{"compound": "titanium disilicide", "space_group": "Cmcm, #63", "system": "nitrogen diffusing interstitially", "method": "RPBE on rescaled r²SCAN geometries", "remark": "not checked against measurements; an unconverged hop may be higher", "diffusion barrier in the (010) plane without zero-point correction [eV]": 1.02, "ZPE-corrected (010) in-plane migration barrier (ZPE from r2SCAN) [eV]": 0.99}